First-principles data

α-cristobalite SiO₂(101) surface with 4.9 single silanol groups per nm², C atom (bonded to H, O and 2 C) of intact adsorbed AlMe2(OiPr), surface concentration Γ = 0.61 nm⁻² | r²SCAN on r²SCAN+rVV10 geometries | Bader charge of C (ground state) 0.52 e | Bader charge of C (with the core hole, counting its charge) -0.58 e | adsorbate's gain of Bader electrons with the core hole (which overstates the charge transfer) 0.07